First-principles data

Crystal	Case	Method	Remark	Result
F occupying the oxygen site in amorphous 2:1:1 In-Ga-Zn oxide	at an O site originally bonded to In at 2.02 Å, In at 2.06 Å, In at 2.12 Å	HSE06	a learned potential made the glass; not checked against measurements; one site in one model	reaction energy E_r for occupying the vacant O site from ½F2 (charge state going from 0 to +1, electron chemical potential at the CBM, negative if downhill) -3.97 eV; reaction energy E_r for occupying the vacant O site from ½F2 (charge state going from +2 to +1, electron chemical potential at the CBM, negative if downhill) -4.48 eV
substitutional chlorine impurity (Cl_O) in an amorphous oxide of In and Zn in the atomic ratio 1:1	at an O site originally bonded to Zn at 1.93 Å, In at 2.11 Å, In at 2.13 Å, In at 2.62 Å	r2SCAN	a learned potential made the glass; not checked against measurements; one site in one model; includes a lasting rearrangement of the glass	reaction energy E_r for occupying the vacant O site from ½Cl2 (charge state going from 0 to +1, electron chemical potential at the CBM, negative if downhill) -2.66 eV; reaction energy E_r for occupying the vacant O site from ½Cl2 (charge state going from +2 to +1, electron chemical potential at the CBM, negative if downhill) -2.34 eV
F occupying the oxygen site in amorphous 3:1:1 In-Ga-Zn oxide	mean over sites	HSE06 (relaxed in HSE06)	a learned potential made the glass; not checked against measurements; the sites that gave a value needn't be typical	reaction energy E_r for occupying the vacant O site from ½F2 (charge state going from 0 to +1, electron chemical potential at the CBM, negative if downhill) -4.62 eV; reaction energy E_r for occupying the vacant O site from ½F2 (charge state going from +2 to +1, electron chemical potential at the CBM, negative if downhill) -4.17 eV
F occupying the oxygen site in a-InGaZnO4	at an O site originally bonded to In at 2.06 Å, Zn at 2.16 Å, In at 2.21 Å, In at 2.24 Å	HSE06 (relaxed in HSE06)	a learned potential made the glass; not checked against measurements; one site in one model	reaction energy E_r for occupying the vacant O site from ½F2 (charge state going from 0 to +1, electron chemical potential at the CBM, negative if downhill) -4.02 eV; reaction energy E_r for occupying the vacant O site from ½F2 (charge state going from +2 to +1, electron chemical potential at the CBM, negative if downhill) -5.11 eV
Cl occupying the oxygen site in amorphous 3:2:1 In-Ga-Zn oxide	at an O site originally bonded to Ga at 1.84 Å, In at 2.08 Å, In at 2.11 Å	HSE06 (relaxed in HSE06)	a learned potential made the glass; not checked against measurements; one site in one model	reaction energy E_r for occupying the vacant O site from ½Cl2 (charge state going from 0 to +1, electron chemical potential at the CBM, negative if downhill) -1.60 eV; reaction energy E_r for occupying the vacant O site from ½Cl2 (charge state going from +2 to +1, electron chemical potential at the CBM, negative if downhill) -0.99 eV
substitutional fluorine impurity (F_O) in an amorphous oxide of In and Ga in the atomic ratio 1:1	at an O site originally bonded to Ga at 2.02 Å, In at 2.09 Å, In at 2.17 Å, In at 2.33 Å	HSE06 (relaxed in HSE06)	a learned potential made the glass; not checked against measurements; one site in one model	reaction energy E_r for occupying the vacant O site from ½F2 (charge state going from 0 to +1, electron chemical potential at the CBM, negative if downhill) -3.55 eV; reaction energy E_r for occupying the vacant O site from ½F2 (charge state going from +2 to +1, electron chemical potential at the CBM, negative if downhill) -5.11 eV
F occupying the oxygen site in amorphous 1:3:2 In-Ga-Zn oxide	at an O site originally bonded to Ga at 1.86 Å, Ga at 1.89 Å, In at 2.19 Å	r2SCAN	a learned potential made the glass; not checked against measurements; one site in one model	reaction energy E_r for occupying the vacant O site from ½F2 (charge state going from 0 to +1, electron chemical potential at the CBM, negative if downhill) -4.81 eV; reaction energy E_r for occupying the vacant O site from ½F2 (charge state going from +2 to +1, electron chemical potential at the CBM, negative if downhill) -5.13 eV
F occupying the oxygen site in amorphous 1:1:4 In-Ga-Zn oxide	at an O site originally bonded to Zn at 1.99 Å, Zn at 2.03 Å, Zn at 2.04 Å, Zn at 2.09 Å	DD-PBE0	a learned potential made the glass; not checked against measurements; one site in one model	reaction energy E_r for occupying the vacant O site from ½F2 (charge state going from 0 to +1, electron chemical potential at the CBM, negative if downhill) -4.38 eV; reaction energy E_r for occupying the vacant O site from ½F2 (charge state going from +2 to +1, electron chemical potential at the CBM, negative if downhill) -5.40 eV
F on O's site in amorphous In-Zn oxide (In:Zn = 1:2)	at an O site originally bonded to Zn at 2.02 Å, Zn at 2.04 Å, In at 2.09 Å, In at 2.16 Å	HSE06	a learned potential made the glass; not checked against measurements; one site in one model	reaction energy E_r for occupying the vacant O site from ½F2 (charge state going from 0 to +1, electron chemical potential at the CBM, negative if downhill) -4.59 eV; reaction energy E_r for occupying the vacant O site from ½F2 (charge state going from +2 to +1, electron chemical potential at the CBM, negative if downhill) -4.06 eV
F occupying the oxygen site in amorphous 4:2:3 In-Ga-Zn oxide	at an O site originally bonded to In at 2.05 Å, In at 2.10 Å, In at 2.11 Å	HSE06 (relaxed in HSE06)	a learned potential made the glass; not checked against measurements; one site in one model	reaction energy E_r for occupying the vacant O site from ½F2 (charge state going from 0 to +1, electron chemical potential at the CBM, negative if downhill) -4.14 eV; reaction energy E_r for occupying the vacant O site from ½F2 (charge state going from +2 to +1, electron chemical potential at the CBM, negative if downhill) -4.65 eV
N occupying the oxygen site in amorphous 2:1:2 In-Ga-Zn oxide	at an O site originally bonded to Ga at 1.80 Å, Zn at 1.96 Å, In at 2.10 Å	r2SCAN	a learned potential made the glass; not checked against measurements, and a related check on crystals missed; one site in one model	reaction energy E_r for occupying the vacant O site from ½N2 (charge state going from 0 to -1, electron chemical potential at the CBM, negative if downhill) 0.87 eV; reaction energy E_r for occupying the vacant O site from ½N2 (charge state going from +2 to -1, electron chemical potential at the CBM, negative if downhill) 0.94 eV
substitutional chlorine impurity (Cl_O) in an amorphous oxide of In and Zn in the atomic ratio 1:3	mean over sites	HSE06 (relaxed in HSE06)	a learned potential made the glass; not checked against measurements	reaction energy E_r for occupying the vacant O site from ½Cl2 (charge state going from 0 to +1, electron chemical potential at the CBM, negative if downhill) -1.85 eV; reaction energy E_r for occupying the vacant O site from ½Cl2 (charge state going from +2 to +1, electron chemical potential at the CBM, negative if downhill) -1.29 eV
N on O's site in amorphous In-Ga-Zn oxide (In:Ga:Zn = 2:3:1)	at an O site originally bonded to Ga at 1.86 Å, Zn at 2.05 Å, In at 2.10 Å, In at 2.30 Å	DD-PBE0	a learned potential made the glass; not checked against measurements, and a related check on crystals missed; one site in one model	reaction energy E_r for occupying the vacant O site from ½N2 (charge state going from 0 to -1, electron chemical potential at the CBM, negative if downhill) -0.04 eV; reaction energy E_r for occupying the vacant O site from ½N2 (charge state going from +2 to -1, electron chemical potential at the CBM, negative if downhill) -0.22 eV
F occupying the oxygen site in amorphous 5:1:6 In-Ga-Zn oxide	at an O site originally bonded to Zn at 1.90 Å, Zn at 1.93 Å, In at 2.09 Å	DD-PBE0	a learned potential made the glass; not checked against measurements; one site in one model; includes a lasting rearrangement of the glass	reaction energy E_r for occupying the vacant O site from ½F2 (charge state going from 0 to +1, electron chemical potential at the CBM, negative if downhill) -4.32 eV; reaction energy E_r for occupying the vacant O site from ½F2 (charge state going from +2 to +1, electron chemical potential at the CBM, negative if downhill) -4.64 eV
Cl on O's site in amorphous In-Ga-Zn oxide (In:Ga:Zn = 1:2:1)	at an O site originally bonded to Zn at 1.93 Å, Zn at 1.94 Å, Zn at 2.01 Å, Ga at 2.02 Å	r2SCAN	a learned potential made the glass; not checked against measurements; one site in one model	reaction energy E_r for occupying the vacant O site from ½Cl2 (charge state going from 0 to +1, electron chemical potential at the CBM, negative if downhill) -3.07 eV; reaction energy E_r for occupying the vacant O site from ½Cl2 (charge state going from +2 to +1, electron chemical potential at the CBM, negative if downhill) -2.38 eV
F occupying the oxygen site in a-Ga2O3	mean over sites	DD-PBE0	a learned potential made the glass; not checked against measurements	reaction energy E_r for occupying the vacant O site from ½F2 (charge state going from 0 to +1, electron chemical potential at the CBM, negative if downhill) -3.17 eV; reaction energy E_r for occupying the vacant O site from ½F2 (charge state going from +2 to +1, electron chemical potential at the CBM, negative if downhill) -5.86 eV
Cl occupying the oxygen site in amorphous 5:1:3 In-Ga-Zn oxide	at an O site originally bonded to Zn at 1.99 Å, In at 2.05 Å, In at 2.09 Å	HSE06	a learned potential made the glass; not checked against measurements; one site in one model	reaction energy E_r for occupying the vacant O site from ½Cl2 (charge state going from 0 to +1, electron chemical potential at the CBM, negative if downhill) -1.77 eV; reaction energy E_r for occupying the vacant O site from ½Cl2 (charge state going from +2 to +1, electron chemical potential at the CBM, negative if downhill) -1.81 eV
substitutional chlorine impurity (Cl_O) in an amorphous oxide of In and Ga in the atomic ratio 1:5	at an O site originally bonded to Ga at 1.85 Å, Ga at 1.86 Å, In at 2.18 Å	HSE06	a learned potential made the glass; not checked against measurements; one site in one model	reaction energy E_r for occupying the vacant O site from ½Cl2 (charge state going from 0 to +1, electron chemical potential at the CBM, negative if downhill) -1.24 eV; reaction energy E_r for occupying the vacant O site from ½Cl2 (charge state going from +2 to +1, electron chemical potential at the CBM, negative if downhill) -3.00 eV
substitutional fluorine impurity (F_O) in an amorphous oxide of Ga and Zn in the atomic ratio 1:1	at an O site originally bonded to Ga at 1.91 Å, Zn at 1.98 Å, Zn at 2.00 Å, Zn at 2.02 Å	DD-PBE0	a learned potential made the glass; not checked against measurements; one site in one model	reaction energy E_r for occupying the vacant O site from ½F2 (charge state going from 0 to +1, electron chemical potential at the CBM, negative if downhill) -4.37 eV; reaction energy E_r for occupying the vacant O site from ½F2 (charge state going from +2 to +1, electron chemical potential at the CBM, negative if downhill) -4.66 eV
F on O's site in amorphous In2O3	at an O site originally bonded to In at 2.09 Å, In at 2.10 Å, In at 2.17 Å	HISS	a learned potential made the glass; not checked against measurements; one site in one model	reaction energy E_r for occupying the vacant O site from ½F2 (charge state going from 0 to +1, electron chemical potential at the CBM, negative if downhill) -5.18 eV; reaction energy E_r for occupying the vacant O site from ½F2 (charge state going from +2 to +1, electron chemical potential at the CBM, negative if downhill) -4.94 eV
N on O's site in amorphous In-Zn oxide (In:Zn = 5:1)	at an O site originally bonded to In at 2.04 Å, In at 2.07 Å, In at 2.11 Å	HISS	a learned potential made the glass; not checked against measurements, and a related check on crystals missed; one site in one model	reaction energy E_r for occupying the vacant O site from ½N2 (charge state going from 0 to -1, electron chemical potential at the CBM, negative if downhill) 1.19 eV; reaction energy E_r for occupying the vacant O site from ½N2 (charge state going from +2 to -1, electron chemical potential at the CBM, negative if downhill) 0.74 eV
substitutional fluorine impurity (F_O) in an amorphous oxide of In and Ga in the atomic ratio 3:1	mean over sites	HISS	a learned potential made the glass; not checked against measurements	reaction energy E_r for occupying the vacant O site from ½F2 (charge state going from +2 to +1, electron chemical potential at the CBM, negative if downhill) -4.73 eV
F on O's site in amorphous In-Ga-Zn oxide (In:Ga:Zn = 1:1:2)	at an O site originally bonded to Zn at 1.92 Å, Zn at 1.95 Å, In at 2.11 Å	HSE06 (relaxed in HSE06)	a learned potential made the glass; not checked against measurements; one site in one model	reaction energy E_r for occupying the vacant O site from ½F2 (charge state going from 0 to +1, electron chemical potential at the CBM, negative if downhill) -4.06 eV; reaction energy E_r for occupying the vacant O site from ½F2 (charge state going from +2 to +1, electron chemical potential at the CBM, negative if downhill) -4.40 eV
F on O's site in amorphous In-Ga-Zn oxide (In:Ga:Zn = 1:3:6)	at an O site originally bonded to In at 2.12 Å, Zn at 2.15 Å, In at 2.29 Å, In at 2.41 Å	HISS	a learned potential made the glass; not checked against measurements; one site in one model	reaction energy E_r for occupying the vacant O site from ½F2 (charge state going from 0 to +1, electron chemical potential at the CBM, negative if downhill) -4.43 eV; reaction energy E_r for occupying the vacant O site from ½F2 (charge state going from +2 to +1, electron chemical potential at the CBM, negative if downhill) -4.74 eV